Computed values

When ScCoRh2B (P4/mmm) is calculated with r2SCAN, the DOS at the Fermi level is 0.28 per eV per atom.
We ran r2SCAN on Sc4RuPd2In (R-3m) and found that its DOS at the Fermi level is 0.60 per eV per atom.
When Ba3EuRu2O9 (P63/mmc) is calculated with r2SCAN, the DOS at the Fermi level is 0.37 per eV per atom.
We ran r2SCAN on CaRh2In (Fm-3m) and found that its DOS at the Fermi level is 0.47 per eV per atom.
We ran r2SCAN on Pd3InSb2 (Cmcm) and found that its DOS at the Fermi level is 0.39 per eV per atom.
When Sr2Au3GaSn4 (P-4m2) is calculated with r2SCAN, the DOS at the Fermi level is 0.32 per eV per atom.
We ran r2SCAN on ordered Hf0.5Zr0.5Fe (P4/mmm) and found that its DOS at the Fermi level is 0.37 per eV per atom.
We ran r2SCAN on TiTaCo2 (Fm-3m) and found that its DOS at the Fermi level is 0.87 per eV per atom.